Q: What does PBEsol on HSE06+D3(BJ) geometries give for a Se vacancy (charge -2; 1.6 Å into the monolayer WSe2 from the interface; nearest its centre are W at 2.4 Å, W at 2.4 Å and W at 2.6 Å) in a stack of a-HfO$_{2}$/1L-WSe$_{2}$ heterostructure (remark: atoms' shifts narrowly missed their lab check; one small model of the interface)?
A: The defect-induced Se 3d BE shift in the initial-state approximation (one atom, 3.3 Å from the defect center) is -0.58 eV, the defect-induced Se 3d BE shift in the initial-state approximation (one atom, 3.5 Å from the defect center) is -0.93 eV, the defect-induced O 1s BE shift in the initial-state approximation (one atom, 3.5 Å from the defect center) is -0.20 eV, the defect-induced Hf 4f BE shift in the initial-state approximation (one atom, 3.9 Å from the defect center) is -0.16 eV, the defect-induced W 4f core-level binding energy shift (initial-state approximation, mean of 2 atoms at 4.1 Å from the defect centre) is -0.54 eV and the defect-induced W 4f BE shift in the initial-state approximation (one atom, 4.2 Å from the defect center) is -0.60 eV.